Task: estimate the r2SCAN meta-GGA result for Pd₅Al₂ (space group C2/c, #15).
Answer: N(E) within ~0.4 eV of EF 0.341 states/eV per atom

Q: What does DFT (PBEsol) give for CaPd₄Sn₂ (101) (space group I4/mcm, #140) (5.8 Å film)?
A: The N(E) within ~0.2 eV of EF is 0.420 states/eV per atom.

Task: estimate the DFT-LDA result for Ni₂AgSn (space group Ama2, #40).
Answer: N(E) within ~0.2 eV of EF 0.666 states/eV per atom

Q: What does r2SCAN meta-GGA give for the (001) surface of samarium oxide fluoride (SmOF) (space group Pnma, #62) (3.4 Å film)?
A: The electron affinity χ is 4.83 eV.

Task: estimate the DFT (PBEsol) result for substitutional Hf on the Sc site in Sc₂Pd₄ZnIn (space group R-3m, #166) (1 in 8).
Answer: substitution energy 0.43 eV

Q: What does HSE06+D3(BJ) give for substitutional I on the Se site in HfTaS₂Se₂ (space group P-3m1, #164) (1 in 8)?
A: The N(E) within ~0.4 eV of EF is 0.249 states/eV per atom.

Task: estimate the WC result for neutral N in an interstitial position in CaPdIn (space group P31m, #157) (27-atom cell, from the pure elements) (remark: doubtful: it includes the strain energy of another functional's geometry).
Answer: E_f 0.03 eV

Q: What does r2SCAN meta-GGA give for substitutional Ag on the Pd site (next to 7 In, 6 Pd and 1 Zn) in Pd₆ZnIn₅ (space group C2/m, #12) (1 in 12)?
A: The a is 7.968 angstrom, the lattice constant b is 13.73 angstrom, the c lattice constant is 4.567 angstrom, the average nearest-neighbor distance at the 14-coordinate dopant site is 3.020 angstrom and the atomic volume change ΔΩ/Ω0 is 1.024 %.

Q: What does SCAN give for AuCu₂Sn (space group Amm2, #38)?
A: The N(E) within ~0.4 eV of EF is 0.267 states/eV per atom.

Q: What does DFT (PBEsol) give for IrNiSi₄ (11-20) (space group R-3m, #166) (7.8 Å film)?
A: The surface formation energy is 1.52 J m⁻².

Q: What does r2SCAN meta-GGA give for HgGa₂Po₄ (101) (space group I-42m, #121) (16.5 Å film)?
A: The surface formation energy is 0.32 J m⁻².

Task: estimate the rVV10 result for a sheet of astatine (At) (space group Cmce, #64) (2 layers).
Answer: electron affinity χ 5.18 eV